[vdW-DF-C09] Cd5Hg2Te7 (R3m) (remark: doubtful: it includes the strain energy of another functional's geometry): formation energy = -0.23 eV/atom
[r2SCAN] KCd2Hg2As3 (R-3m, #166): formation energy = -0.23 eV/atom
[PBEsol] BaAg2Sn3 (P6/mmm, #191): formation energy = -0.33 eV/atom
[MACE-MPA-0 (machine-learned potential)] U2W (I4/mmm, #139): formation energy = 0.21 eV/atom
[HSE06] YAgPb (P63/mmc, #194): formation energy = -0.49 eV/atom
[r2SCAN] GdAgS2 (R-3m, #166): formation energy = -1.50 eV/atom
[OFR2] TiW2CrN2 (P4mm): formation energy = -0.76 eV/atom
[rVV10] Y2SeO5 (Aem2, #39): formation energy = -2.73 eV/atom